{"formula": "the reaction MoOI3* → MoOI2* + I* on Mo(110) precovered with 8.0 O per nm²", "case": "1.12 nm² cell", "xc": "rev-vdW-DF2", "remark": "the barrier may be too high, as the path starts above the reactants' lowest state; the saddle has no imaginary mode on a rigid slab; the layer rearranges into a higher form than its reference, and a lower one may exist", "TS Mo···I distance (bond cleavage) [Å]": 3.23, "transition-state net Bader charge of the adsorbate [e]": -1.19, "E_ZPE(TS) − E_ZPE(IS) [eV]": -0.01}
{"formula": "the reaction MoI* + H* → Mo* + HI* on Si-terminated tetragonal MoSi2(112)", "xc": "rev-vdW-DF2", "TS Mo···I distance (bond cleavage) [Å]": 4.75, "I-H bond length in the transition state (forming bond) [Å]": 1.82, "modulus of the imaginary harmonic frequency of the transition structure on a rigid slab [1/cm]": 47, "transition-state net Bader charge of the adsorbate [e]": -0.20, "E_ZPE(TS) − E_ZPE(IS) [eV]": -0.10}